DFT results

| Formula | Space group | Case | Method | Remark | Result |
|---|---|---|---|---|---|
| amorphous SiO2 with 4.1 OH per nm² | - | reaction CH3O3S* + H* → MeSO3H at a full inhibitor layer of methanesulfonic acid (bound by MeSO3H + OH* → CH3SO3* + H2O; 3.4 per nm²), 1.45 nm² cell | transition-state theory on HSE06-D3(BJ)//r2SCAN+rVV10 | r2SCAN+rVV10 missed its lab check on layers' densities and losses; one patch of a glass that a learned potential made; the products lie above the transition state; the slab has a lower form | Arrhenius parameter Ea for the forward rate constant at 250 °C 1.02 eV; log10 of the forward rate constant in s⁻¹ at 250 °C 2.3 |
| MoO(OH)F2(a) → MoOF2(a) + OH(a) on the molybdenum (110) surface | - | - | optB88-vdW//rev-vdW-DF2 | this method puts whole depositions too far uphill | ΔE of reaction with adsorbates at infinite separation -0.25 eV |
| a-In-Zn-O (cation ratio In:Zn = 1:5) | - | O atom (bonded to 1 In and 3 Zn; 3.54 Å from the defect) at an O vacancy (charge +2; the missing O was bonded to 4 Zn; nearest metals Zn at 2.1 Å, Zn at 2.5 Å, Zn at 2.6 Å, Zn at 2.7 Å and Zn at 3.7 Å) | r2SCAN | not checked against measurements; a learned potential made the glass; includes a lasting rearrangement of the glass; without the cell's charged background, about 0.2 eV higher per unit of positive charge; with the core hole its sign may differ | O 1s binding energy shift without final-state effects, relative to the O average in the defect-free film 0.00 eV; ΔEB(O 1s, initial state) with respect to the same site in the defect-free cell -0.21 eV |
| 4H-carborundum | - | C-site Te, at the 2a Wyckoff position with 4 Si nearest neighbours, average distance 1.89 Å | r2SCAN | this charge state isn't settled | QTAIM charge of the Te atom with the defect in the +2 charge state -1.36 e; QTAIM charge of the Te atom with the defect in the 0 charge state -1.33 e |
| HfZrO4 (hafnium zirconate) | Pc | Hf-site Sc, atomically ordered alloy, global-minimum geometry for each charge state q | HSE06 | not checked against measurements | relaxation volume of the defect with charge -1, electron chemical potential at the VBM 0.8 Å3; relaxation volume for q = -1, EF at the CBM -1.0 Å3; rate of change of the formation energy with equibiaxial tensile strain in (001), charge -1, Fermi level at the top of the valence band -2 meV/%; slope of defect formation energy vs. tensile strain, uniaxial stress along [100], charge -1, Fermi level at the valence band edge 23 meV/% |
| TiSi2 (titanium disilicide) | Fddd | freestanding 0.64 nm (001) film, a < b < c, 3 atomic layers thick, T = 300 K, transport along [100] | RPBE on rescaled r2SCAN geometries | not checked against measurements | width-normalized ballistic conductance 5.17 G₀/nm; ballistic conductance normalised to cross-sectional area 0.621 ×10¹⁵ S/m²; conductance per unit cross section relative to bulk in the ballistic limit 0.939; σ/σ_bulk in the constant relaxation time approximation with τ = τ_bulk 0.490 |
| O on N's site in a stack of amorphous HfO2 and amorphous SiO2 between TiN(001) electrodes with 1.7 more O per nm² | - | in the electrode's outer plane at interface 1 (with the amorphous HfO2), at a site bonded to 5 Ti, 8.6×10¹³ per cm² | PBEsol | one site in one model | Bader charge of the O atom -1.32 e |
| a-InGaZnO4 (cooling rate 3 K/ps) | - | Zn atom (bonded to 4 O at 1.93 to 2.11 Å), no defects, quench #1 | HSE06 on r2SCAN geometries | such values missed their lab check; a learned potential made the glass | QCC C_Q for Zn-67 31.5 MHz |
| hydroxylated α-Al2O3(0001) slab carrying 15.3 bridging OH groups per square nanometer of surface | - | I atom (no bond to the surface; accepting 3 H bonds from O) of reacted HI (split into I (with no bond to the surface) and H (on O)), θ = 0.73 nm⁻² | r2SCAN ΔSCF on r2SCAN+rVV10 geometries | its lab check passed, but had no case like this; other products may be lower | I 3d5/2 binding energy (referenced to the vacuum level of the adsorbate-free surface, calibrated to one measured line) 622.66 eV |
| Al3Zr (zirconium trialuminide) | Pm-3m | 0.2 at.% Zr-rich | r2SCAN + transition-state theory with r2SCAN vibrations | this method missed its lab check on diffusion in compounds; a lower path may exist | Ea of the net-transport (non-tracer) diffusivity of Zr at 300 °C 1.44 eV; log10 of the mass-transport (non-tracer) diffusion coefficient of Zr in cm²/s at 100 °C -25.0; log10 of the mass-transport (non-tracer) diffusion coefficient of Zr in cm²/s at 300 °C -18.2; log10 of the mass-transport (non-tracer) diffusion coefficient of Zr in cm²/s at 400 °C -16.3; pre-exponential term D0 of Zr diffusion (net transport, not tracer) 3e-06 cm²/s; activation volume for net-transport (non-tracer) diffusion of Zr 0.74 atomic volumes |
| carbon–silicon neutral-atom pair in isolation | - | lowest-energy state found, with respect to the isolated atoms | scalar-relativistic LDA | not checked against measurements | interatomic potential at 0.7 Å 83.36 eV; interatomic potential at 0.8 Å 52.84 eV; interatomic potential at 0.9 Å 33.03 eV; interatomic potential at 1 Å 19.09 eV; interatomic potential at 1.1 Å 9.394 eV; interatomic potential at 1.2 Å 3.014 eV |
| Σ19 [1-10] symmetric tilt boundary on (331) planes in face-centered cubic Al | - | - | RPBE | not checked against measurements | W_sep (work of separation) 1.32 J m⁻² |
| interstitial O in amorphous In-Ga oxide (In:Ga = 2:1) | - | Fermi level at the conduction band minimum, against ½O2 | r2SCAN | a learned potential made the glass; not checked against measurements, and a related check on crystals missed | SD of E_form over sites (charge state 0) 0.18 eV; SD of E_form over sites (charge state -2) 0.32 eV |
| one V atom on free-standing monolayer 1H-WS2 with one S vacancy in the upper face | - | where it lands from above, in a periodic sheet of 80 atoms | HSE06+rVV10 on r2SCAN+rVV10 geometries | - | E_HOMO vs. vacuum level on the side with the atom -5.44 eV; LUMO energy relative to the vacuum level on the atom's side -3.67 eV |
| reaction HfO(OH)2(g) → Hf(OH)2(g) + O(g) | - | - | B2GP-PLYP-D3(BJ)//ωB97X-D3(BJ) | not checked against measurements | bond dissociation energy (BDE) at 0 K 6.94 eV |
| a-In-Ga-O (cation ratio In:Ga = 1:1) | - | O atom (bonded to 2 In and 1 Ga; 2.77 Å from the defect) at interstitial H (charge -1; as H on metal; nearest metals Ga at 1.6 Å, Ga at 2.5 Å, Ga at 2.5 Å, In at 2.9 Å and Ga at 3.2 Å) | LAK on r2SCAN geometries | such values missed their lab check; a learned potential made the glass; usually not the lowest form at this charge | ¹⁷O C_Q 5.27 MHz |
| bond scission of adsorbed CCHCHCCCHO that gives CCHCHCCCO* and H* on iridium (211) | - | - | rev-vdW-DF2 | not checked against measurements | ΔE of reaction with adsorbates at infinite separation -0.14 eV |
| a-HfO2 with a surface OH coverage of 6.7 per nm² | - | HfI4 adsorbed, lateral cell area: 1.19 nm² | ωB97M-V//r2SCAN+rVV10 | not checked against measurements; one patch of a glass that a learned potential made | molecular E_ads, negative for exothermic adsorption -3.24 eV |
| a free-standing (112) film of 6 cation layers cut from anatase (I41/amd) TiO2 | - | with 1 HCl taken up on each face per 29 Å² cell | r2SCAN+rVV10 | not checked against measurements | surface energy (mean of both faces, relative to the crystal and free HCl at 0 K) 0.5 J m⁻²; total-energy change on adsorption per HCl added to the pristine slab (negative if stabilizing) -1.326 eV |
| bare Co(0001) | - | surface Co atom (bonded to 9 Co, and to O of the adsorbate; 0.1 Å above the adsorbate-free surface's top heavy atom; one of 2 alike) beside intact adsorbed acetylacetone (enol), coverage 1.19 per nm² | PBEsol ΔSCF on r2SCAN+rVV10 geometries | its lab check passed, but had no case like this; its calibration, in a metal, may not carry over; about the mean of a spin-split line | Co 2p3/2 binding energy (referenced to the Fermi level, calibrated to one measured line) 778.14 eV |
| In-Ga-Zn oxide (amorphous, 3:2:1 metal atomic ratio) | - | O atom (bonded to 3 In and 1 Zn; 3.87 Å from the defect) at interstitial H (charge -1; as H on metal; nearest metals In at 1.9 Å, In at 2.0 Å, Ga at 2.8 Å, Ga at 3.0 Å and In at 3.5 Å) | LAK on r2SCAN geometries | such values missed their lab check; a learned potential made the glass; the structure isn't a minimum in HSE06; usually not the lowest form at this charge | ¹⁷O C_Q 3.94 MHz |
| carbon–yttrium neutral-atom pair in isolation | - | lowest-energy spin-unrestricted solution found | scalar-relativistic r2SCAN | - | Nα − Nβ at R = 0.125 Å 3; Nα − Nβ at R = 0.15 Å 3; Nα − Nβ at R = 0.2 Å 3; Nα − Nβ at R = 0.25 Å 3; Nα − Nβ at R = 0.3 Å 3; Nα − Nβ at R = 0.35 Å 3 |
| VSi2 (vanadium disilicide) | P6222 | H diffusing interstitially, slowest axis, which lies in the (001) plane, without tunneling correction | r2SCAN+rVV10 + harmonic transition-state theory on rescaled r2SCAN geometries and vibrations | not checked against measurements | log10 diffusivity (m²/s, T = 100 °C) -12.8; log10 diffusivity (m²/s, T = 400 °C) -9.8; log10 diffusivity (m²/s, T = 800 °C) -8.5; Arrhenius activation energy Ea of diffusion at 400 °C 0.48 eV; log10 of the diffusion pre-exponential factor D0 (m²/s) at 400 °C -6.2 |
| Ti2AlC | P63/mmc | interstitial Si | RPBE on r2SCAN geometries | not checked against measurements | heat of solution of Si from bulk silicon 0.23 eV |